Calculated properties

CaYAg4 (Cmmm) / DFT (r2SCAN) / absorption of a small sphere in water (400 to 700 nm) 24 μm²/μm³ / absorption of a small sphere in water (700 to 1350 nm) 7.9 μm²/μm³
Pd4Mg2Ca3 (C2/m, monoclinic) / DFT (r2SCAN) / absorption of a small sphere in water (400 to 700 nm) 33 μm²/μm³ / absorption of a small sphere in water (700 to 1350 nm) 6.5 μm²/μm³
ordered Rb0.5K0.5Hg0.5Zn0.5As (P3m1, trigonal) / r²SCAN+rVV10 / absorption of a small sphere in water (400 to 700 nm) 7.1 μm²/μm³ / absorption of a small sphere in water (700 to 1350 nm) 3.4 μm²/μm³
La3Rh2Ge4 (C2/m) / DFT (r2SCAN) / absorption of a small sphere in water (400 to 700 nm) 16 μm²/μm³ / absorption of a small sphere in water (700 to 1350 nm) 5.3 μm²/μm³
Zn2Hf3 (P4/mmm, tetragonal) / DFT (r2SCAN) / absorption of a small sphere in water (400 to 700 nm) 13 μm²/μm³ / absorption of a small sphere in water (700 to 1350 nm) 4.8 μm²/μm³
GaCu3 (I4/mmm, tetragonal) / DFT (r2SCAN) / absorption of a small sphere in water (400 to 700 nm) 24 μm²/μm³ / absorption of a small sphere in water (700 to 1350 nm) 1.6 μm²/μm³
Sr3Tl5 (Cmcm) / DFT (r2SCAN) / absorption of a small sphere in water (400 to 700 nm) 26 μm²/μm³ / absorption of a small sphere in water (700 to 1350 nm) 4.1 μm²/μm³
Ir6MgP4 (P-6m2, hexagonal) / DFT (r2SCAN) / absorption of a small sphere in water (400 to 700 nm) 9.0 μm²/μm³ / absorption of a small sphere in water (700 to 1350 nm) 5.8 μm²/μm³
MnTcSrP2 (I-4m2, tetragonal) / DFT (r2SCAN) / absorption of a small sphere in water (400 to 700 nm) 19 μm²/μm³ / absorption of a small sphere in water (700 to 1350 nm) 6.6 μm²/μm³
Ti2ZrS (Pnma, orthorhombic) / DFT (r2SCAN) / absorption of a small sphere in water (400 to 700 nm) 12 μm²/μm³ / absorption of a small sphere in water (700 to 1350 nm) 4.7 μm²/μm³
ScNiAuZn (F-43m) / DFT (r2SCAN) / absorption of a small sphere in water (400 to 700 nm) 26 μm²/μm³ / absorption of a small sphere in water (700 to 1350 nm) 4.9 μm²/μm³
Au6ScCa5 (Cmmm, orthorhombic) / DFT (r2SCAN) / absorption of a small sphere in water (400 to 700 nm) 36 μm²/μm³ / absorption of a small sphere in water (700 to 1350 nm) 5.7 μm²/μm³